Simulation summary

crystal, symmetry, theory, remark, result
NaTlSeS₂, #9, DFT-PBEsol, -, hole effective mass m_h* harmonically averaged over directions 0.610 m0; G_H 9.40 GPa; polycrystalline Young's modulus (Hill) 24.58 GPa; max. Γ phonon freq. (computed cell) 438.2 1/cm; alloy formation enthalpy from the Cm parent compounds NaTlS₃ and NaTlSe₃ 16.90 meV per atom; Poisson's ratio (Voigt–Reuss–Hill average) 0.307
In4GeP2S, I-42m, hybrid DFT (HSE06), doubtful, hole effective mass m_h* harmonically averaged over directions 0.250 m0